Calculated properties

Within EAM (force field), Co3PdNi2 (P4/mmm) is found to have a lowest optical phonon at the zone centre (negative if imaginary) of 92.27 cm⁻¹. Ba8Pt3Pd2 (C2/m) was studied in r²SCAN+rVV10+SOC (remark: doubtful: it includes the strain energy of another functional's geometry), where its formation energy equals -0.55 eV per atom.